According to r2SCAN with HSE06 band edges, MgB2 on diamond(001) (remark: this method failed its lab check) has an n-type barrier height of 4.88 eV and a p-type barrier height of 0.41 eV.
At the r2SCAN with HSE06 band edges level, the VIr3/AlSb(110) metal-semiconductor junction (remark: this method failed its lab check) shows an n-type barrier height of 0.98 eV and a p-type barrier height of 0.59 eV.
At the r2SCAN+rVV10 with HSE06 band edges level, Fd-3m LaMg2(111) on P63/mmc BaNiO3(10-10) (remark: this method failed a lab check: a barrier's change between two metals on one substrate) shows an n-type barrier height of 0.61 eV and a p-type barrier height of 2.58 eV.
According to r2SCAN with HSE06 band edges, the LaPt2/ZnO(10-10) metal-semiconductor junction (remark: this method failed its lab check) has an n-type barrier height of -0.26 eV and a p-type barrier height of 2.76 eV.
According to r2SCAN with HSE06 band edges, ScSb on GaN(0001) (remark: this method failed its lab check) has an n-type barrier height of 0.86 eV and a p-type barrier height of 2.29 eV.
According to r2SCAN+rVV10 with HSE06 band edges, ZrSi2(010)/hexagonal GaN(10-10) (remark: this method failed a lab check: a barrier's change between two metals on one substrate) has an n-type barrier height of 0.48 eV and a p-type barrier height of 2.72 eV.
At the r2SCAN with HSE06 band edges level, the CoGa3/α-Ga2O3(0001) metal-semiconductor junction (remark: this method failed its lab check) shows an n-type barrier height of 1.02 eV and a p-type barrier height of 3.60 eV.
At the r2SCAN+rVV10 with HSE06 band edges level, P63/mcm Ti5Si3(10-10) on P63mc MgTe(11-20) (remark: this method failed a lab check: a barrier's change between two metals on one substrate) shows an n-type barrier height of 1.23 eV and a p-type barrier height of 1.89 eV.